Calculated properties

Within rVV10, GeScSe3 (Cmc2_1) is found to have a density of states within about 0.2 eV of the Fermi level of 0.337 states/eV per atom.
Within r²SCAN, PbSiSn2 (P3m1) is found to have a density of states within about 0.2 eV of the Fermi level of 0.177 states/eV per atom.
Within LDA, Cu2InTa (Fm-3m) (+3% (110) biaxial strain) is found to have a density of states within about 0.2 eV of the Fermi level of 0.536 states/eV per atom and a mean Fermi velocity of 3.149 10⁵ m/s.
HfNi2Pt (P4/mmm) was studied in MS2, where its density of states within about 0.2 eV of the Fermi level equals 0.248 states/eV per atom and its mean Fermi velocity equals 2.713 10⁵ m/s.
CoP4Ru3Y2 (C222) (+2% (001) biaxial strain) was studied in GGA-PBEsol, where its density of states within about 0.2 eV of the Fermi level equals 0.544 states/eV per atom, its energy relative to the unstrained cell equals 13.06 meV/atom and its mean in-plane stress, positive in tension equals 6.717 GPa.
MnO2Pd (R-3m) (with the lattice vectors of PdCoO2) was studied in LAK, where its density of states within about 0.2 eV of the Fermi level equals 0.395 states/eV per atom, its mean Fermi velocity equals 3.087 10⁵ m/s, its spin polarisation near the Fermi level equals -58.49 % and its largest spin moment on one atom equals 2.188 μB.
Within WC, Hf2Ni (I4/mcm) is found to have a density of states within about 0.2 eV of the Fermi level of 1.038 states/eV per atom.
Within GGA-PBEsol, AsErOZn (R-3m) (remark: doubtful) is found to have a density of states within about 0.2 eV of the Fermi level of 1.450 states/eV per atom.
HfReSi (P-62m) (on the lattice of TaReSi) was studied in HSE, where its density of states within about 0.2 eV of the Fermi level equals 0.196 states/eV per atom.
Within HSE, B2LaNi2 (C2/c) is found to have a density of states within about 0.2 eV of the Fermi level of 0.374 states/eV per atom.
NbMo4 (R-3m) was studied in r²SCAN, where its density of states within about 0.2 eV of the Fermi level equals 0.467 states/eV per atom.
HfPt2Se4Te2 (P-3m1) (with the lattice vectors of TiPt2Se4Te2) was studied in rVV10 (remark: doubtful), where its density of states within about 0.2 eV of the Fermi level equals 0.266 states/eV per atom.
Within HSE03+SOC, CoPdSn2 (P-3m1) (on the lattice of CoCuSn2) is found to have a density of states within about 0.2 eV of the Fermi level of 0.440 states/eV per atom and a mean Fermi velocity of 7.921 10⁵ m/s.
Within r²SCAN+SOC, AlGa6La (P4/mmm) (remark: doubtful: the k-mesh, or the interpolation on it, may be too coarse) is found to have a density of states within about 0.2 eV of the Fermi level of 0.357 states/eV per atom.
Within OFR2, TaNiAl (P-6m2) is found to have a density of states within about 0.2 eV of the Fermi level of 0.803 states/eV per atom and a mean Fermi velocity of 2.291 10⁵ m/s.
Within HSE, ZrPd2Sn (P63/mmc) is found to have a density of states within about 0.2 eV of the Fermi level of 0.507 states/eV per atom.
Within GGA-PBEsol, RuY (P6_3/mmc) is found to have a density of states within about 0.2 eV of the Fermi level of 0.429 states/eV per atom, a mean Fermi velocity of 6.449 10⁵ m/s, a shear modulus (Hill average) of 41.52 GPa, a Young's modulus (Hill average) of 110.6 GPa, an elastic constant C11 of 149.0 GPa and an elastic constant C12 of 73.03 GPa.
Within GGA-PBEsol, FeGe2LaMn (I-4m2) is found to have a density of states within about 0.2 eV of the Fermi level of 0.520 states/eV per atom, a spin polarisation near the Fermi level of 4.74 % and a largest spin moment on one atom of 2.478 μB.
Within LDA, NiSi2V2 (P4/mbm) (with the lattice vectors of Ti2NiSi2) is found to have a density of states within about 0.2 eV of the Fermi level of 0.950 states/eV per atom.
Within r²SCAN, InMgNi2 (P4/mmm) is found to have a density of states within about 0.2 eV of the Fermi level of 0.591 states/eV per atom, a mean Fermi velocity of 4.934 10⁵ m/s, a Drude plasma energy (mean over directions) of 6.096 eV, a Drude plasma energy (in the basal plane) of 5.873 eV, a Drude plasma energy (along c) of 6.521 eV and a resistivity times mean free path, ρλ (mean over directions) of 8.168 10⁻¹⁶ Ω m².
Within HSE, IrNb4 (I4/m) is found to have a density of states within about 0.2 eV of the Fermi level of 0.473 states/eV per atom, a shear modulus (Hill average) of 80.90 GPa, a Young's modulus (Hill average) of 216.6 GPa, an elastic constant C11 of 342.7 GPa, an elastic constant C12 of 163.9 GPa and an elastic constant C13 of 166.4 GPa.
Within WC, BCo (Pnma) (+1.6% biaxial strain parallel to (001), zero out-of-plane strain) is found to have a density of states within about 0.2 eV of the Fermi level of 0.242 states/eV per atom.
In2Pb2STe4 (P-3m1) was studied in rev-vdW-DF2, where its density of states within about 0.2 eV of the Fermi level equals 0.086 states/eV per atom.
GeRh3Y2 (R-3m) was studied in WC, where its density of states within about 0.2 eV of the Fermi level equals 0.548 states/eV per atom.
CrCu5 (Cmmm) was studied in SOGGA (remark: not the ground state), where its density of states within about 0.2 eV of the Fermi level equals 0.497 states/eV per atom, its spin polarisation near the Fermi level equals 5.81 % and its largest spin moment on one atom equals 3.093 μB.
Within LDA, LiAgCu (P3m1) is found to have a density of states within about 0.2 eV of the Fermi level of 0.276 states/eV per atom and a mean Fermi velocity of 10.35 10⁵ m/s.
TaPt2Ag (I4/mmm) was studied in LAK, where its density of states within about 0.2 eV of the Fermi level equals 0.597 states/eV per atom and its mean Fermi velocity equals 2.083 10⁵ m/s.
TiGaTa2C4 (P2/m) was studied in HSEsol, where its density of states within about 0.2 eV of the Fermi level equals 0.164 states/eV per atom.
Within r²SCAN+D3(BJ), Hf3SSe2Te3 (P3m1) (-1.5% (0001) biaxial strain) is found to have a density of states within about 0.2 eV of the Fermi level of 0.178 states/eV per atom and a mean in-plane stress, positive in tension of -1.694 GPa.
IrAg2CuAl4 (P3m1) was studied in MS2, where its density of states within about 0.2 eV of the Fermi level equals 0.232 states/eV per atom.
Within r²SCAN, Ag2CuAl6 (P-3m1) is found to have a density of states within about 0.2 eV of the Fermi level of 0.260 states/eV per atom.
Al2Rh (Pmmm) was studied in LDA, where its density of states within about 0.2 eV of the Fermi level equals 0.294 states/eV per atom.